First-principles data

Within HSE, substitutional vanadium on the Si site adjacent to substitutional P on the C site in 4H-SiC (P6_3mc, #186) (in its lowest form at each charge) (remark: not checked against measurements) is found to have a defect relaxation volume in charge state +2 at E_F = E_VBM of 11.3 Å³, a relaxation volume (charge state +2, electron reservoir at the CBM) of 12.1 Å³, a biaxial strain coefficient of the formation energy ((001) plane, tensile strain positive) in charge state +2, Fermi energy at the valence-band maximum of -501 meV/% and a first derivative of the defect formation energy with respect to tensile strain, [100] uniaxial stress, q = +2, Fermi level pinned at the top of the valence band of -198 meV/%.
Within DD-r2SCAN, a substitutional Sn impurity adjacent to a substitutional Se impurity in diamond cubic Si (in its lowest form at each charge) is found to have a defect relaxation volume in charge state +1 at E_F = E_VBM of 16.4 Å³, a relaxation volume (charge state +1, electron reservoir at the CBM) of 13.6 Å³, a biaxial strain coefficient of the formation energy ((001) plane, tensile strain positive) in charge state +1, Fermi energy at the valence-band maximum of -128 meV/%, a strain derivative of the defect formation energy for uniaxial stress along [110] (tensile strain positive), charge state +1, E_F at the VBM, minimum over defect orientations of -73 meV/% and a strain coefficient of the formation energy (tension positive) for uniaxial loading along [110] with free lateral relaxation, most positive over orientations, charge +1, Fermi level at E_V of -47 meV/%.
Within HSE, antisite P on the In sublattice adjacent to antisite P on the In sublattice in zinc-blende InP (in its lowest form at each charge) is found to have an Ω_rel at q = 0 of -24.9 Å³, a minimum dE_f/dε over defect orientations for biaxial tensile strain in the (001) plane, charge state 0 of 14 meV/%, a (dE_f/dε_∥)_max over orientations, (001) biaxial strain, tension positive, q = 0 of 168 meV/%, a strain sensitivity of the defect formation energy under [110] uniaxial tensile stress, signed minimum over orientations (q = 0) of -48 meV/% and a rate of change of the formation energy with uniaxial-stress tensile strain along [110], q = 0, highest value over orientations of 132 meV/%.
Within HSE, As on N's site next to Zn on Ga's site in wurtzite GaN (P63mc) (in its lowest form at each charge) (remark: the spin is unsure; not checked against measurements) is found to have a defect relaxation volume in charge state +1 at E_F = E_VBM of 16.7 Å³, a relaxation volume (charge state +1, electron reservoir at the CBM) of 22.8 Å³, a biaxial strain coefficient of the formation energy ((001) plane, tensile strain positive) in charge state +1, Fermi energy at the valence-band maximum of -268 meV/%, a strain derivative of the defect formation energy for uniaxial stress along [100] (tensile strain positive), charge state +1, E_F at the VBM, minimum over defect orientations of -166 meV/% and a strain coefficient of the formation energy (tension positive) for uniaxial loading along [100] with free lateral relaxation, most positive over orientations, charge +1, Fermi level at E_V of -54 meV/%.
Within HSE, interstitial H adjacent to substitutional Ba on the Hf site in monoclinic HfO2 (in its lowest form at each charge) (remark: not checked against measurements) is found to have a defect relaxation volume in charge state -1 at E_F = E_VBM of 20.6 Å³, a relaxation volume (charge state -1, electron reservoir at the CBM) of 20.6 Å³, a biaxial strain coefficient of the formation energy ((001) plane, tensile strain positive) in charge state -1, Fermi energy at the valence-band maximum of -442 meV/% and a first derivative of the defect formation energy with respect to tensile strain, [100] uniaxial stress, q = -1, Fermi level pinned at the top of the valence band of -172 meV/%.
Substitutional Te on the As site in zinc-blende GaAs (F-43m, #216) (in its lowest form at each charge) was studied in DD-r2SCAN, where its defect relaxation volume in charge state +1 at E_F = E_VBM equals 13.8 Å³, its relaxation volume (charge state +1, electron reservoir at the CBM) equals 32.0 Å³, its biaxial strain coefficient of the formation energy ((001) plane, tensile strain positive) in charge state +1, Fermi energy at the valence-band maximum equals -74 meV/% and its first derivative of the defect formation energy with respect to tensile strain, [110] uniaxial stress, q = +1, Fermi level pinned at the top of the valence band equals -36 meV/%.
Within HSE, Cl on O's site next to F on O's site in alpha-Al2O3 (R-3c) (in its lowest form at each charge) (remark: not checked against measurements) is found to have an Ω_rel at q = 0 of 18.6 Å³, a rate of change of formation energy with (001) in-plane biaxial tensile strain at charge 0 of -556 meV/%, a strain sensitivity of the defect formation energy under [100] uniaxial tensile stress, signed minimum over orientations (q = 0) of -261 meV/% and a rate of change of the formation energy with uniaxial-stress tensile strain along [100], q = 0, highest value over orientations of -128 meV/%.
Interstitial F adjacent to substitutional Sn on the Si site in α-quartz SiO2 (P3_221, #154) (in its lowest form at each charge) was studied in DD-r2SCAN (remark: not checked against measurements), where its defect relaxation volume in charge state -1 at E_F = E_VBM equals 38.2 Å³, its relaxation volume (charge state -1, electron reservoir at the CBM) equals 17.6 Å³, its biaxial strain coefficient of the formation energy ((001) plane, tensile strain positive) in charge state -1, Fermi energy at the valence-band maximum equals -209 meV/%, its strain derivative of the defect formation energy for uniaxial stress along [100] (tensile strain positive), charge state -1, E_F at the VBM, minimum over defect orientations equals -128 meV/% and its strain coefficient of the formation energy (tension positive) for uniaxial loading along [100] with free lateral relaxation, most positive over orientations, charge -1, Fermi level at E_V equals -70 meV/%.